Calculated properties

Formula; System; Method; Remark; Result
hydroxylated rutile SnO2(110), with 4.7 terminal OH and 4.7 bridging OH per nm², after adsorbing 1.6 HCl per nm²; reaction HCl(g) → HCl(surface, split or whole), 1.29 nm² cell; RPBE//r2SCAN+rVV10; "not checked against measurements; sensitive to the slab's thickness"; "mean reaction energy (from zero up to this coverage) -0.70 eV; mean reaction energy (from 0.8 per nm² up to this coverage) -0.79 eV"
Si0.5Ge0.5(100)-(2×1), with one H on each dimer atom, after replacing 1.6 H per nm² by I; reaction H(surface) + 1/2 I2(g) → I(surface) + 1/2 H2(g), 1.23 nm² cell; rev-vdW-DF2//r2SCAN+rVV10; "r2SCAN+rVV10 missed its lab check on metals; one random arrangement of the alloy"; mean reaction energy (from zero up to this coverage) -1.03 eV
Cl-adsorbed InP(110) (θ = 4.1 Cl/nm², initially adsorbate-free surface); reaction 1/2 Cl2(g) → Cl(surface), 1.47 nm² cell; HSE06//r2SCAN+rVV10; "r2SCAN+rVV10 missed its lab check on metals; a rebuilt layer, which a real surface needn't reach"; "mean reaction energy (from zero up to this coverage) -1.79 eV; mean reaction energy (from 2.7 per nm² up to this coverage) -2.09 eV"
Si(111), with one Cl on each top Si atom, after adsorbing 6.9 Cl per nm²; reaction Cl(g) → Cl(surface), 1.15 nm² cell; RPBE//r2SCAN+rVV10; "r2SCAN+rVV10 missed its lab check on metals; a rebuilt layer, which a real surface needn't reach"; mean reaction energy (from zero up to this coverage) -2.19 eV
α-cristobalite SiO2(101) with 4.9 single silanols per nm², after replacing 3.7 OH per nm² by F; reaction OH(surface) + HF(g) → F(surface) + H2O(g), 1.63 nm² cell; RPBE//r2SCAN+rVV10; not checked against measurements; "mean reaction energy (from zero up to this coverage) -0.41 eV; mean reaction energy (from 2.5 per nm² up to this coverage) -0.39 eV"
initially bare Mo(100), after adsorbing 7.6 S per nm²; reaction S(g) → S(surface), 0.79 nm² cell; r2SCAN+rVV10; "this method missed its lab check; r2SCAN+rVV10's magnetism here may be an artefact"; mean reaction energy (from zero up to this coverage) -6.34 eV
clean Al(110) surface after uptake of 17.8 F atoms/nm²; reaction 1/2 F2(g) → F(surface), 0.90 nm² cell; r2SCAN+rVV10; "this method missed its lab check; a rebuilt layer, which a real surface needn't reach"; "mean reaction energy (from zero up to this coverage) -4.86 eV; mean reaction energy (from 13.3 per nm² up to this coverage) -4.98 eV"
clean Ru(10-10) surface after uptake of 4.4 O atoms/nm²; reaction H2O(g) → O(surface) + H2(g), 0.92 nm² cell; r2SCAN+rVV10; "this method missed its lab check; r2SCAN+rVV10's magnetism here may be an artefact"; mean reaction energy (from zero up to this coverage) -0.49 eV